DFT results

r2SCAN + T-matrix and Boltzmann transport gives the oxygen monovacancy (V_O) in beta-Ga2O3 [C2/m, no. 12] (threefold-coordinated O site with two tetrahedral Ga neighbors, +2 charge state, free-carrier scattering neglected, directionally averaged) (remark: this method missed its lab check on dopants that give free carriers; the defect's scattering is probably a little low; a lower structure may have been missed; this charge state may not be the stable one) a lattice thermal conductivity at 300 K for a defect concentration of 1 × 10¹⁷ cm⁻³ of 18.7 W/m·K, a lattice component of the thermal conductivity at 300 K with 1 × 10¹⁸ defects per cm³ of 18.6 W/m·K, a κph (T = 300 K, n_def = 1 × 10¹⁹ cm⁻³) of 17.9 W/m·K, a 300 K lattice thermal conductivity at a defect density of 1E20 cm-3 of 13.8 W/m·K and a κL at 300 K with 1 × 10²¹ defects/cm³ of 7.16 W/m·K.

optB88-vdW//rev-vdW-DF2 predicts that the reaction Ru(acac)2(CO)2* → Ru(acac)2(CO)* + CO* on Al-terminated RuAl(100) precovered with 1.9 acac per nm² (1.61 nm² cell, acac: acetylacetonate) (remark: the same calculation in rev-vdW-DF2 missed its lab check on clean surfaces' barriers; the barrier may be too high, as the path starts above the reactants' lowest state; the saddle has no imaginary mode on a rigid slab; any barrier to entering the layer is left out) has an ETS relative to the gas-phase reactant of -2.34 eV.

r2SCAN+rVV10 predicts that the reaction Hf(hfac)3* + Cl* + Hhfac(g) → Hf(hfac)4* + HCl(g) at a top Hf atom (originally bonded to 4 O and 3 Cl) on chlorinated m-HfO2(-111), Cl areal density 9.2 × 10¹⁴ cm⁻² (1.31 nm² surface cell) (remark: not checked against measurements; a state may be metastable; crowded by its periodic images; includes the strain of a crowded layer; may include a rearrangement of the surface) has a reaction energy of the ligand's uptake of -0.18 eV.

a collision-limit estimate on r2SCAN-D4//PBE0-D3(BJ) with Lindemann falloff predicts that the gas-phase reaction PtF4 → PtF3 + F (remark: not checked against measurements; spin-orbit coupling is treated only roughly) has a log k upper limit (base 10, k in s⁻¹) at 300 °C and 100 Pa N2 of -15.0.

r2SCAN+rVV10//rev-vdW-DF2 gives TaBr adsorbed on N-terminated ε-TaN(10-11) (remark: the same calculation in rev-vdW-DF2 missed its lab check) a formation energy (reference species: Ta(s), HBr(g), H2(g)) of -1.50 eV.

rev-vdW-DF2//r2SCAN+rVV10 gives the removal of one surface atom as CuI2(g) on initially clean Cu(100) after adsorption of 3.9 I atoms per nm² (1.01 nm² surface cell) (remark: not checked against measurements; an upper bound) an energy required for removal at the least strongly held site found, any ligands being taken from the surface of 5.00 eV.

r2SCAN ΔSCF gives a Zn atom (with a share of the trapped electrons; neighbours O at 1.97, 2.04 and 2.12 Å; nearest metal Ga at 2.55 Å; 1.8 Å from the defect) at an O vacancy (charge 0; the missing O was bonded to 2 Ga and 2 Zn; nearest metals Ga at 1.5 Å, Zn at 1.8 Å, Zn at 1.9 Å, Ga at 2.4 Å and Zn at 3.5 Å) in amorphous InGaZnO4 generated with a cooling rate of 3 K/ps (remark: not checked against measurements; a learned potential made the glass) an EB(Zn 2p) − ⟨EB(Zn 2p, defect-free film)⟩ of 0.25 eV.

r2SCAN+rVV10 gives wurtzite AlN with Mg on 25% of the cation sites and Ta on 12.5% of the cation sites ((0001) film at +3% biaxial strain, one quasi-random Al30Mg12Ta6N48 cell) an average Bader charge of Al of 2.49 e, an average Bader charge of Ta of 2.52 e, an average Bader charge of Mg of 1.70 e and an average Bader charge of N of -2.30 e.

scalar-relativistic r2SCAN predicts that a neutral Si atom interacting with a neutral Hf atom in vacuum (unrestricted formalism, lowest electronic state obtained) has a number of unpaired electrons (nα − nβ) at r = 0.6 Å of 2, a number of unpaired electrons (nα − nβ) at r = 0.7 Å of 2, a number of unpaired electrons (nα − nβ) at r = 0.8 Å of 2, a number of unpaired electrons (nα − nβ) at r = 0.9 Å of 2, a number of unpaired electrons (nα − nβ) at r = 1 Å of 2 and a number of unpaired electrons (nα − nβ) at r = 1.1 Å of 2.

HSE06 predicts that a germanium dopant on a nitrogen site (Ge_{N}) in beta-Si3N4 [P63/m, no. 176] (charge -2, spin 1/2, on the N site with 3 Si at a mean 1.74 Å, about Cs symmetry, nucleus: Si with 4 N at 1.67 to 1.74 Å, 3.05 Å from the atom with the most spin, mean of 2 alike) (remark: this charge is never the stable one; the isotropic part lacks core polarization) has a ²⁹Si A-tensor principal component of least magnitude of -105 MHz, a median-magnitude eigenvalue of A(²⁹Si) of -105 MHz and a largest-magnitude principal component of A(²⁹Si) of -123 MHz.

ωB97X-D3(BJ) gives the gas-phase protolysis Ir(MeCp)(chd) + HCl → Ir(chd)Cl + MeCpH (MeCpH: 1-methylcyclopentadiene, chd: 1,3-cyclohexadiene) a length of the reacting Ir–C bond in the first reactant of 2.18 angstrom, a BO_Mayer(Ir–C) of the reacting bond in reactant 1 of 2.12, a Hirshfeld charge of Ir in the first reactant of 0.15 e, a r(H-Cl) for the reacting bond of reactant 2 of 1.28 angstrom and a Mayer bond order (MBO) of the reactive H–Cl bond in the second reactant of 0.99.

r2SCAN+rVV10 gives tetragonal (P42/nmc) Hf0.5Zr0.5O2 with Ga on 12.5% of the cation sites and compensating vacancies on 3.12% of the O sites (clamped to the polar phase's (001) plane at 0% biaxial strain, in its own lowest orientation, one quasi-random Hf14Zr14Ga4O62 cell) (remark: this method missed its lab check; the tetragonal cell is distorted, and is tetragonal only on average) a mean static k value at fixed strain of 27.1, an out-of-plane static permittivity at fixed strain, fourfold axis in plane of 27.9, a smallest principal component of the clamped static dielectric tensor of 20.1, an intermediate principal static dielectric constant at constant strain of 27.9 and a greatest principal value of the static relative permittivity tensor at zero strain change of 33.4.

B2GP-PLYP-D3(BJ)//ωB97X-D3(BJ) gives gaseous Sb(NH2) (name: amidoantimony) (remark: not checked against measurements) a vertical photodetachment energy of the anion of 0.91 eV.

r2SCAN predicts that a defect pair of a silicon dopant on an aluminum site and a vacant oxygen site (Si_{Al}–Va_{O}) in sapphire (Al2O3) (charge state +1) has a mean QTAIM charge q(O) of 3 atoms 2.9 Å from the centre of the defect of -1.67 e, a Q_O (Bader, single atom at r = 3.0 Å from the defect centre) of -1.68 e, a Q_O (Bader, single atom at r = 3.2 Å from the defect centre) of -1.70 e, a Q_Al (Bader, single atom at r = 3.2 Å from the defect centre) of 2.51 e and a Q_O (Bader, single atom at r = 3.4 Å from the defect centre) of -1.70 e.

scalar-relativistic Hartree-Fock gives a neutral B atom interacting with a neutral F atom in vacuum (lowest-lying state found, central collision (b = 0), energy in the centre-of-mass frame) (remark: not checked against measurements) an apsis of the collision at 1000 eV of 0.2103 angstrom and an apsis of the collision at 3000 eV of 0.113 angstrom.

transition-state theory on ωB97M-V//r2SCAN+rVV10 gives the reaction O-H* + Hf(NMe2)4 → O-Hf(NMe2)3* + HNMe2 (Hf(NMe2)4 = tetrakis(dimethylamido)hafnium) at a full inhibitor layer of 1,3-dimethylimidazol-2-ylidene (bound by IMe + H* → C5H9N2*; 0.7 per nm²) on amorphous SiO2 with 4.1 OH per nm² (1.45 nm² cell, gas at 10 Pa) (remark: not checked against measurements; from a constrained structure, not a true saddle; one patch of a glass that a learned potential made; the slab has a lower form; with estimated vibrations) a log10 of the net turnover frequency in s⁻¹ at 150 °C, neglecting competing reactions of 4.0, a log10 of the net turnover frequency in s⁻¹ at 250 °C, neglecting competing reactions of 2.8 and a log10 of the net turnover frequency in s⁻¹ at 350 °C, neglecting competing reactions of 1.5.

r2SCAN predicts that the Σ3 (11-1)/(-1-15)[1-10] asymmetric tilt grain boundary in rock-salt MgO has a maximum interstitial hole radius (hole center to nearest nucleus) of 2.09 angstrom.

DD-RSH-CAM predicts that a substitutional hydrogen impurity (H_{Si}) in Si has a nearest-neighbour H–Si distance, charge state -2 of 1.50 angstrom and a Δr(H) from the lattice site, q = -2 of 1.08 angstrom.

r2SCAN-D4//PBE0-D3(BJ) gives the gas-phase reaction S(OEt)2 → S(OEt) + OEt (remark: not checked against measurements) a bond dissociation enthalpy (BDE) at 298 K of 243.1 kJ/mol.

rev-vdW-DF2 gives vanadium on W's site beside O on Se's site in free-standing monolayer 2H-WSe2 (remark: not checked against measurements) a pair binding energy (neutral pair from neutral constituents, positive if bound) of 0.08 eV.

PBEsol + Landauer transport gives W on the Al site at the Σ5 (210)[001] symmetric tilt grain boundary of L1_2 Al3Sc (segregant areal density 0.89 nm^-2) (remark: the same calculation in r2SCAN missed its lab check on pure metals' clean boundaries; may not be converged) a solute-induced increase in specific grain boundary resistance of 0.57 fΩ m², an area-normalized resistance of 2.05 fΩ m², a mean electron reflectance of 54.2 % and an area-normalized Landauer conductance of 0.2650 ×10¹⁵ S/m².

r2SCAN+rVV10 predicts that a short-circuited Ir(111)/Hf0.5Zr0.5O2(001)/Ir(111) capacitor with a polar Pca2_1 film (8 cation planes thick, ordered alloy, fcc Ir strained to fit the film, abrupt single-domain model, polarization counted from cubic fluorite, at the interface that the polarization points away from) (remark: not checked against measurements; the electrode is strained by up to 6.7%) has a N_contacts/A for Hf(film)–Ir(electrode) of 12.6 per nm², a shortest Hf(film)–Ir(electrode) distance of 3.08 angstrom and a mean contact distance between the film's hafnium and the electrode's iridium atoms of 3.50 angstrom.

HSE06 on r2SCAN geometries predicts that an O atom (bonded to 3 In and 1 Zn; 2.78 Å from the defect) at an O vacancy holding one H (charge +1; as H on metal; the missing O was bonded to 3 In and 1 Zn; nearest metals In at 2.0 Å, Zn at 2.5 Å, In at 2.6 Å, In at 2.8 Å and In at 3.0 Å) in amorphous In-Zn-O with In:Zn = 5:1 (remark: such values missed their lab check; a learned potential made the glass) has a ¹⁷O NMR quadrupolar coupling parameter C_Q of 4.19 MHz.

HSE06 gives a Hf atom (bonded to 6 O at 1.97 to 2.15 Å; 4.0 Å into the amorphous HfO2 from the interface) in a stack of amorphous HfO2 on amorphous SiO2 (model 2) (remark: one small model of the interface) a ground-state intrinsic atomic orbital charge q_IAO of Hf of 1.52 e.